Simulation summary

1. Sc6O4N (C2, No. 5): SevenNet-l3i5 (machine-learned potential) energy of formation -2.53 eV per atom
2. Ba2Pd6AlSb(11-20) slab (R-3m, No. 166), 6.8 Å thick film: HISS calculated band gap 0.00 eV
3. wurtz-stannite Cu2ZnSiS4, substitutional gallium impurity at the silicon site, sublattice concentration 1/4: r2SCAN lattice constant a 7.323 Å, lattice constant b 6.442 Å, lattice constant c 6.139 Å, mean distance from the doped site to its 4 nearest neighbours 2.271 Å, change in volume per atom 1.045 %
4. CaAuMg2Ga (Fmm2, No. 42): r2SCAN bulk modulus 53 GPa
5. Sc8Si4CN (Cmmm, No. 65): PBEsol volume 18.0 Å³ per atom
6. Ti3Pt2PdZn2Al (Amm2), Mn substituting for Ti (site 1 of 2), 11.1% Mn: PBEsol density of states within about 0.4 eV of the Fermi level 0.645 states/eV per atom, spin polarisation near the Fermi level 4.67 %, net spin moment of the cell 1.615 μB, largest spin moment on one atom 3.148 μB
7. TiZrCN (P4mm, No. 99), substitutional hydrogen impurity at the carbon site (next to 5 Ti and 1 Zr), sublattice concentration 1/8: PBEsol density of states within about 0.4 eV of the Fermi level 0.329 states/eV per atom
8. Hf3N (R-3c, No. 167): HSE06 density of states within about 0.2 eV of the Fermi level 0.490 states/eV per atom
9. LiAuS2(1 0 0) slab (C2/m, No. 12), 16.8 Å thick film: MS0 ionization potential 6.12 eV
10. Ag5Al6 (C2/m), (100) surface, 9.3 Å film: EAM (force field) surface energy 1.02 J/m²
11. AgSn5 (Fmmm, No. 69): PBEsol density of states within about 0.4 eV of the Fermi level 0.449 states/eV per atom
12. ordered HgS0.5Te0.5(1 1 0) slab (I-42d, No. 122), 6.6 Å thick film: r²SCAN+SOC (remark: doubtful: it includes the strain energy of another functional's geometry) surface energy 0.21 J/m²
13. HfTe, film with its surfaces parallel to the (11-20) planes, ca. 7 Å thick, outermost tellurium exchanged for sulfur: PBEsol work function 3.50 eV
14. Ta3Al2(1 0 1) slab (P4/mbm, No. 127), 10.8 Å thick film: HSE06 work function 3.82 eV
15. Mo3Cr (P4/mmm, No. 123), substitutional tungsten impurity at the molybdenum site (14-fold site), sublattice concentration 1/24: PBEsol density of states within about 0.4 eV of the Fermi level 0.743 states/eV per atom
16. Li4AlGa3Se8 (I-4m2, No. 119): MS-B86bl (remark: doubtful) hole mass (harmonic mean over directions) 0.737 m_e
17. Ta3Mo (Pmma), (100) surface, 9.2 Å film: LDA density of states within about 0.2 eV of the Fermi level 1.075 states/eV per atom
18. MnCo3Ga4(1 1 0) slab (P4/mmm, No. 123), 3.9 Å thick film: PBEsol calculated band gap 0.00 eV
19. Fe6PdNi5(0 1 0) slab (Cmmm, No. 65), 15.9 Å thick film: r2SCAN density of states within about 0.2 eV of the Fermi level 0.667 states/eV per atom, spin polarisation near the Fermi level -62.57 %, largest spin moment on one atom 3.268 μB
20. LiAlTe2(1 1 0) slab (I-42d, No. 122), 20.2 Å thick film: PET-MAD-S 1.6+D3(BJ) (machine-learned potential) surface energy 0.50 J/m²
21. Cd3HgS4 (Pmn21): r2SCAN volume 25.6 Å³ per atom
22. YbCoIn5 (P4/mmm, No. 123), neutral indium vacancy (12-fold site), 28-site supercell: PBEsol (remark: doubtful: the average over energy may be far from the value at the Fermi level itself, and can even change the other way) density of states within about 0.4 eV of the Fermi level 1.536 states/eV per atom
23. Al4P2AsSb (Amm2, No. 38), substitutional selenium impurity at the arsenic site, sublattice concentration 1/6: PBEsol (remark: doubtful) substitution energy 0.07 eV
24. LaCoSi3 (I4mm): r2SCAN lattice constant a 4.166 Å, lattice constant c 9.636 Å, density 5.603 g/cm³, mean distance to the nearest neighbour 2.438 Å, shortest distance between two atoms 2.281 Å